Calculated properties

| Formula | Space group | Functional | Result |
|---|---|---|---|
| GeS$_{3}$Te$_{4}$Y$_{8}$ | R-3m, No. 166 | r²SCAN+rVV10 | mean atomic volume 25.4 Å3/atom |
| Br$_{7}$TcTl$_{3}$ | Cm, No. 8 | r²SCAN+rVV10 | mean atomic volume 32.7 Å3/atom |
| CuSc$_{2}$Si | Amm2, No. 38 | r2SCAN | 11 component of the elastic stiffness tensor in Voigt notation 167 GPa; 12 component of the elastic stiffness tensor in Voigt notation 76.8 GPa; 13 component of the elastic stiffness tensor in Voigt notation 60.4 GPa; 22 component of the elastic stiffness tensor in Voigt notation 124 GPa; 23 component of the elastic stiffness tensor in Voigt notation 56.0 GPa; 33 component of the elastic stiffness tensor in Voigt notation 185 GPa |
| Rh4Cu3Sb | I4/mmm | r2SCAN | Rh 4d orbital occupancy per atom 8.5; mean energy of the filled rhodium 4d states measured from the Fermi level -2.37 eV; Cu 3d orbital occupancy per atom 9.7; mean energy of the filled copper 3d states measured from the Fermi level -2.37 eV; Sb 5s orbital occupancy per atom 1.4; mean energy of the filled antimony 5s states measured from the Fermi level -10.83 eV |
| AlCuPt$_{3}$ | Cmcm, No. 63 | r2SCAN | 450 nm reflectance 52 %; 550 nm reflectance 57 %; 633 nm reflectance 62 %; 650 nm reflectance 63 % |
| K4Ce3AgS8 | R-3m | r²SCAN+rVV10 | computed band gap 0.00 eV |
| FeSc(AsO4)2 | I-4m2 | r²SCAN+U | maximum spin moment within an atomic sphere 4.12 μB |
| F$_{6}$In$_{2}$SnZn | R-3, No. 148 | r2SCAN | Sn 5s orbital occupancy per atom 1.8; DOS-weighted average of E − E$_{VBM}$ over occupied Sn 5s states -4.81 eV; Sn 5p orbital occupancy per atom 1.0; DOS-weighted average of E − E$_{VBM}$ over occupied Sn 5p states -3.74 eV; F 2p orbital occupancy per atom 5.6; DOS-weighted average of E − E$_{VBM}$ over occupied F 2p states -4.99 eV |
| N$_{3}$Sr$_{2}$Ta | Cmcm, No. 63 | r²SCAN shifted to the HSE06 gap | computed excess of the optical onset over the energy gap 0.20 eV; energy at which direct absorption first reaches 10 per micrometre 2.76 eV; α at 589 nm (direct transitions only) 1.2 per μm; ideal solar cell efficiency for a 0.5 μm thick absorber with direct absorption only 20.9 % |
| In$_{2}$NNi$_{6}$ | P4/mmm, No. 123 | r2SCAN | Drude plasma frequency 2.89 eV; square root of the mean-square Fermi velocity 2.40 ×10⁵ m/s; bulk resistivity × electron mean free path 16.2 ×10⁻¹⁶ Ω m²; minimum unscreened plasma frequency 2.25 eV; maximum plasma frequency 3.16 eV; figure of merit ρλ along the optimal transport axis 13.5 ×10⁻¹⁶ Ω m² |
| AgLi$_{2}$PaSe$_{4}$ | P2/m, No. 10 | r2SCAN | average QTAIM charge of Li 0.90 e; average QTAIM charge of Ag 0.40 e; average QTAIM charge of Pa 2.17 e; average QTAIM charge of Se -1.10 e |
| Ba$_{2}$K$_{14}$O$_{9}$ | P-3, No. 147 | r²SCAN shifted to the HSE06 gap | refractive index in the long-wavelength limit 1.71; ε$_{∞}$ 2.93; refractive index at 589 nm 1.77; birefringence in the long-wavelength limit 0.000; refractive-index anisotropy at 589 nm 0.001; Abbe's number 16 |